(110) tetragonal FeRhAl2 surface (#123), thickness t = 4.1 Å by r²SCAN → avg. NN distance r_NN 2.474 angstrom, film thickness t from the outermost nuclear positions 2.442 angstrom, shortest interatomic distance 2.472 angstrom
(11-20) rhombohedral Ta4Mo3 surface (#160), thickness t = 4.5 Å by r²SCAN → avg. NN distance r_NN 2.596 angstrom, film thickness t from the outermost nuclear positions 2.382 angstrom, shortest interatomic distance 2.486 angstrom
(11-20) trigonal MgPbSnS3 surface (#156), thickness t = 4.0 Å by GGA-PBEsol → avg. NN distance r_NN 2.541 angstrom, film thickness t from the outermost nuclear positions 2.171 angstrom, shortest interatomic distance 2.468 angstrom
monoclinic IrSnSe4 (#12), two-dimensional (2D) nanosheet, N = 4 layers by r2SCAN+D3(BJ) → avg. NN distance r_NN 2.514 angstrom, thickness t measured between outermost atomic centres 19.85 angstrom, mean layer spacing 5.629 angstrom
(11-20) trigonal RbCdIrCl6 surface (#149), thickness t = 6.5 Å by HSE → avg. NN distance r_NN 2.417 angstrom, film thickness t from the outermost nuclear positions 6.215 angstrom, shortest interatomic distance 2.241 angstrom
LuIrAl (P-62m), (10-10) surface, 6.0 Å film by r²SCAN → avg. NN distance r_NN 2.627 angstrom, film thickness t from the outermost nuclear positions 4.703 angstrom, shortest interatomic distance 2.508 angstrom
(010) monoclinic TaWMo3 surface (#8), thickness t = 4.5 Å by r²SCAN → avg. NN distance r_NN 2.563 angstrom, film thickness t from the outermost nuclear positions 2.353 angstrom, shortest interatomic distance 2.534 angstrom
CaPb2Te3, (010) film, about 10 Å thick, with Sr for the outermost Ca by GGA-PBEsol → avg. NN distance r_NN 3.143 angstrom, thickness t measured between outermost atomic centres 6.492 angstrom, distance from a substituent to the closest unsubstituted atom of the slab 3.189 angstrom